Simulation summary

crystal	symmetry	functional	high-frequency dielectric constant ε∞ (r2SCAN)
barium azide	P21/m	r2SCAN meta-GGA	2.93